We ran DFT (PBEsol) on rutile TiO2 with 2 Ti replaced by La and 1 oxygen vacancy in a supercell of 8 formula units (most stable configuration considered, (001) epilayer with -2% biaxial strain, P1 symmetry, undistorted rutile axes ordered so that a ≤ b, one domain, fixed cell, 0 K) (remark: the same calculation in r2SCAN+rVV10 missed its lab check; the rutile cell is partly reconstructed; undoped rutile TiO2 comes out much too soft) and found that its mean static dielectric constant ε_0 is 23.4, its out-of-plane ε(0) is 27.4, its static dielectric constant along a is 21.1, its b-axis static dielectric constant is 21.3 and its total (ionic + electronic) dielectric constant in the c direction is 27.7.
When an O atom (neighbours Zn at 1.86 Å (which has 4 O), In at 2.04 Å (5 O), In at 2.13 Å (6 O); 2.33 Å from the defect) at an O vacancy holding two H (charge +1; as two H on metals; the missing O was bonded to 3 In and 1 Zn; nearest metals In at 2.2 Å, In at 2.2 Å, In at 2.5 Å, Zn at 2.6 Å and In at 3.3 Å) in amorphous InZnO_x (In/Zn = 2/1) is calculated with LAK on r2SCAN geometries (remark: a learned potential made the glass; the structure isn't a minimum in HSE06; this form is never the stable one in HSE06), the s-orbital spin population in the atom's PAW sphere is 0.005 electrons and the p-orbital spin population in the atom's PAW sphere is 0.124 electrons.
When the reaction SiH3CH2CHCH2* → SiH2CH2CHCH2* + H* on Si-terminated IrSi(011) (axes b < a < c) is calculated with rev-vdW-DF2 (remark: this method missed its lab check; a pose with a barely broken bond is lower; it probably has a faster way to split), the activation energy from the adsorbed reactant is 0.26 eV.
We ran rev-vdW-DF2//r2SCAN+rVV10 on the removal of one surface atom as Ge(g) on initially bare Ge(100), with buckled dimers (p(2×2)), after adsorbing 0.8 O per nm² (1.28 nm² cell) (remark: not checked against measurements; a rebuilt layer, which a real surface needn't reach; an upper bound) and found that its energy required for removal at the least strongly held site found, any ligands being taken from the surface is 3.87 eV.
We ran rev-vdW-DF2//r2SCAN+rVV10 on tetrakis(dimethylamido)hafnium adsorbed on a full inhibitor layer of aniline (bound by aniline + OH* → C6H6N* + H2O; 3.9 per nm²), less one molecule per cell, on amorphous Ta2O5 film surface with an areal OH density of 4.7/nm² (simulation cell cross-section 1.27 nm²) (remark: not checked against measurements; one patch of a glass that a learned potential made; the slab has a lower form) and found that its adsorption energy of the intact molecule, negative when bound is -0.67 eV.
We ran r2SCAN+rVV10 on rutile TiO2 codoped with 1 Al_Ti and 1 F_O per 16 f.u. (most stable of the configurations tested, unstressed, monoclinic Cm) (remark: not checked against measurements) and found that its effective CN of Al atoms is 6, its maximum aluminum offset with respect to its site in the ideal structure is 0.06 angstrom, its maximum oxygen offset with respect to its site in the ideal structure is 0.07 angstrom and its maximum fluorine offset with respect to its site in the ideal structure is 0.10 angstrom.
When an isolated slab with 6 metal-atom layers built from bulk ferroelectric Pca21 Hf0.5Zr0.5O2 in the (010) orientation (polar along c, Hf and Zr ordered in alternate layers, after adsorption of 2 HCl on each face of the 27 Å² cell) is calculated with one-shot HSE06 on r2SCAN+rVV10 orbitals and geometries (remark: not checked against measurements), the surface energy per unit area (mean of both faces, relative to the crystal and free HCl at 0 K) is -0.16 J m⁻², the energy with respect to the bulk monoclinic (P21/c) phase and isolated HCl at 0 K is 21.0 meV per cation, the energy of the uncleaved crystal above the bulk monoclinic phase (space group P21/c) is 66.1 meV per cation and the energy of adsorption on the initially bare film, per HCl (negative when energetically favoured) is -1.655 eV.
When CrI2 → CrI + I (gas phase) is calculated with B2GP-PLYP-D3(BJ)//ωB97X-D3(BJ) (remark: not checked against measurements), the bond cleavage energy at 0 K is 2.38 eV.
When As_O in sinoite (Si2ON2) is calculated with r2SCAN with HSE06 band edges (remark: an unsure finite-size correction; the host's gap may be too narrow; this method missed its lab check), the (2+/3+) level relative to the valence band maximum is 0.42 eV, the (2+/3+) level's depth below the conduction band minimum is 6.20 eV, the (+/2+) level relative to the valence band maximum is 0.88 eV and the (+/2+) level's depth below the conduction band minimum is 5.73 eV.
When titanium-doped ZrO2, antipolar orthorhombic phase (Pbca), dopant concentration 25% of cation sites (fully relaxed Zr24Ti8O64 supercell, one special quasi-random structure) is calculated with HSE06 on r2SCAN+rVV10 geometries (remark: not checked against measurements), the E_HOMO − E_HOMO(polar Pca2_1 phase), anion-aligned is 0.02 eV and the ΔE_CBM vs polar Pca21 phase (anion alignment) is -0.32 eV.
We ran r2SCAN meta-GGA on V_In in bixbyite In2O3 in Ia-3 (on In bonded to 6 O at 2.18 Å on average, magnetization 1 μB per cell at charge -2 and 0 μB per cell at charge -3, not the lowest-energy form at charge -2) (remark: one charge is never the lowest (negative U); the host also self-traps holes; from an extrapolated curve; such barriers missed their lab check, and real ones can be far lower) and found that its classical barrier to hole trapping by the defect in charge state -3, from configuration-coordinate curves is 0.49 eV.
When Sc_Ga–V_Ga in α-GaN (net magnetization 2 μB (q = -1), 1 μB (q = -2)) is calculated with HSE06 hybrid DFT (remark: such energies were too low in their lab check), the photon energy of vertical emission on electron capture at charge -1, if radiative is 0.82 eV, the vertical excitation energy from the defect level to the CBM, initial charge state -2 is 1.98 eV, the vertical PL energy, valence band hole captured by the defect at q = -2 is 1.24 eV and the vertical hole photoionization energy of the defect in charge state -1 is 2.39 eV.
When antipolar orthorhombic (Pbca) Hf0.5Zr0.5O2 with Ge on 6.25% of the cation sites (clamped to the polar phase's (001) plane at -1% biaxial strain, in its own lowest orientation, one quasi-random Hf15Zr15Ge2O64 cell) is calculated with DFT-LDA (remark: not checked against measurements), the pseudocubic lattice parameter, shortest axis is 4.927 angstrom, the second-longest pseudocubic lattice parameter is 5.017 angstrom and the largest of the three pseudocubic cell lengths is 5.162 angstrom.
When the reaction Si3H8* → SiH3SiH2SiH2* + H* on Si-terminated tetragonal WSi2(112) is calculated with harmonic transition-state theory on optB88-vdW//rev-vdW-DF2 (remark: the same calculation in rev-vdW-DF2 missed its lab check on barriers), the 200 °C forward rate constant, log10(k/s⁻¹) is 8.6, the 300 °C forward rate constant, log10(k/s⁻¹) is 9.1, the 400 °C forward rate constant, log10(k/s⁻¹) is 9.5, the lg(k_rev/s⁻¹) at 300 °C, site-normalised, unit coverages is -0.7 and the log10 of the reaction probability per incident gas molecule at 300 °C is -2.1.
When gaseous TaCl2⁻ (triplet, anion of: tantalum dichloride) is calculated with ωB97X-D3(BJ) (remark: a ground state's spin is unsure), the center-to-ligand Ta-Cl separation is 2.341 angstrom and the Cl–Ta–Cl interatomic angle is 180 degrees.
When the gas-phase ligand-exchange reaction CuI + AlCl3 → CuCl + AlCl2I is calculated with ωB97X-D3(BJ), the Cu-Cl distance (new bond, first product) is 2.08 angstrom, the Mayer bond order of the first product's new copper–chlorine bond is 0.94 and the Hirshfeld stockholder charge on the first product's copper atom is 0.42 e.
We ran HSE06 + Boltzmann transport with a constant relaxation time on tetragonal LaGa6 in P4/nbm (r2SCAN-relaxed structure) (remark: the same calculation in r2SCAN missed its lab check on Hall coefficients for a constant mean free path; so anisotropic that a polycrystal's value can lie far from the mean) and found that its ordinary R_H at 295 K (H ∥ a, low-field limit, negative if electron-like) is -11.3 ×10⁻¹⁰ m³/C, its low-field ordinary Hall coefficient R_H at 295 K for B ∥ c is -3.45 ×10⁻¹⁰ m³/C and its ordinary ⟨R_H⟩ (295 K, B → 0, orientation average) is -8.65 ×10⁻¹⁰ m³/C.
When the aqueous cleavage of the Ge-Ge bond of GeH3-GeH3 (a cluster model of germanium) by HF2⁻ (1 M etchant, +3 explicit H2O, direct reaction, no adduct formed) is calculated with r2SCAN-D4/SMD//B3LYP-D4 (remark: this method missed its lab check; the change with temperature is unreliable; rough, as its top isn't a saddle; ωB97M-V's barriers for Ge and SiGe are far above those from measured etch rates), the log10 of the Eyring rate constant per bond (s⁻¹) at 80 °C and 1 M etchant is -10.3.
We ran rev-vdW-DF2 on Mo(CH3)Cl3 adsorbed on the Mo (111) facet (remark: some starts fell apart, so it may be short-lived) and found that its shortest bond from adsorbate Mo to surface Mo is 2.51 angstrom, its shortest C-Mo distance (adsorbate C, surface Mo) is 2.31 angstrom, its shortest H-Mo distance (adsorbate H, surface Mo) is 2.15 angstrom, its shortest Cl-Mo distance (adsorbate Cl, surface Mo) is 2.37 angstrom, its intra-adsorbate Mo–C bond length is 2.31 angstrom and its max. C-H bond length (adsorbate) is 1.14 angstrom.
When one N atom replacing one O atom in amorphous Ga-Zn oxide (Ga:Zn atomic ratio 1:5) (O site with original O–Zn bond lengths of 1.85, 1.94, 2.02 and 2.44 Å, E_F at the CBM, referenced to ½N2 and ½O2) is calculated with HISS (remark: a learned potential made the glass; not checked against measurements, and a related check on crystals missed; one site in one model), the energy of formation for charge state +1 is 5.62 eV.
When an O atom (neighbours Ga at 1.86 Å (which has 3 O), Ga at 1.88 Å (4 O), Ga at 1.90 Å (5 O); 2.98 Å from the defect) at an O vacancy (charge +1; the missing O was bonded to 4 Ga; nearest metals Ga at 1.8 Å, Ga at 2.2 Å, Ga at 2.2 Å, Ga at 2.3 Å and Ga at 3.4 Å) in amorphous Ga2O3 is calculated with r2SCAN meta-GGA (remark: not checked against measurements; a learned potential made the glass; this form is never the stable one in HSE06), the ¹⁷O Fermi contact term is -39.3 MHz, the principal ¹⁷O hyperfine coupling constant of smallest magnitude is -27.9 MHz, the principal ¹⁷O HFCC (middle in magnitude) is -28.1 MHz and the ¹⁷O hyperfine coupling A_zz (largest-magnitude principal value) is -62.0 MHz.
When the gas-phase reaction Cu(hfac)(vtms) → Cu(vtms) + hfac (hfac: hexafluoroacetylacetonate, vtms: vinyltrimethylsilane, SiC5H12) is calculated with a collision-limit estimate on ωB97M(2)//PBE0-D3(BJ) with Lindemann falloff (remark: not checked against measurements), the log10 of an upper bound on the rate constant in s⁻¹ at 300 °C, in 100 Pa of N2 is -25.5.
When the reaction Al-O + HCl → Al-Cl + H-O of one molecule with one Al-O bond in Al2O3 in the amorphous state (at one 1.88 Å bond picked for a low transition state, with the attacked Al bonded to 5 O, and the leaving O to 3 Al at angles of 94° and 131° to the bond, before the molecule comes) is calculated with r2SCAN+rVV10 (remark: a learned potential made the glass), the Bader effective charge of the Al being attacked is 2.51 e and the net Bader charge on the departing O is -1.67 e.
When tetragonal (P42/nmc) Hf0.5Zr0.5O2:La with La at a cation-site fraction of 6.25% and compensating V_O at an O-site fraction of 1.56% (epitaxially strained to the (001) plane of the polar phase at -1% biaxial strain, in its own lowest-energy orientation, single Hf15Zr15La2O63 SQS) is calculated with r2SCAN+rVV10, the average effective coordination number of La is 7.2, the mean bond distance of La to its bonded neighbours is 2.415 angstrom, the average effective coordination number of Hf is 6.4, the mean bond distance of Hf to its bonded neighbours is 2.120 angstrom, the average effective coordination number of Zr is 6.7 and the mean bond distance of Zr to its bonded neighbours is 2.149 angstrom.